{"compound": "bilayer WSSe in AbA/AbA stacking with the S planes facing (bottom layer Se-W-S, top layer S-W-Se, read upward)", "system": "out-of-plane pressure of 8 GPa, stacking labeled bottom to top, anions in uppercase", "method": "r2SCAN+rVV10", "remark": "not checked against measurements", "total energy (enthalpy under pressure) referenced to AbA BcB stacking [meV per unit cell]": 328.14, "vertical separation between the closest atomic planes of neighboring layers [Å]": 3.150}